Simulation summary

1. LuV0.25Fe0.75O3 [Pnma, orthorhombic], random solid solution: r2SCAN+U volume 11.0 Å³/atom